Calculated properties

PtAl2 [Fm-3m], dissolved Mo, rich limits set by the pure elements or spontaneous vacancies, ignoring other compounds / optB86b-vdW on r2SCAN geometries (remark: the same calculation in r2SCAN missed its lab check) / activation energy for Al-vacancy-mediated diffusion at equilibrium under Pt-rich conditions, referenced to the most stable site: 2.38 eV / Q (V_Al mechanism, equilibrium, Al-rich, from the most stable site): 4.45 eV